Simulation summary

## clean Ge(001)-2×1, reaction SiH3Cl(g) → SiH2Cl* + H* (dissociative adsorption) at neighbouring atoms of two dimers in one row (bare Ge and bare Ge), 2.56 nm² cell
r2SCAN+rVV10 results
remark: not checked against measurements
adsorption energy before reaction (negative if bound): -0.40 eV
reaction energy (from the separated reactants to the product): -1.38 eV

## clean InP(001) with the (2×4) mixed-dimer reconstruction, reaction PH2C(CH3)3(g) → PHC(CH3)3* + H* (dissociative adsorption; PHC(CH3)3 goes to the In atom and H to the P atom) at the two atoms of one dimer (bare In and bare P), surface supercell of 2.77 nm²
HSE06-D3(BJ)//r2SCAN+rVV10 results
remark: not checked against measurements
adsorption energy before reaction (negative if bound): -1.20 eV
reaction energy (from the separated reactants to the product): -0.99 eV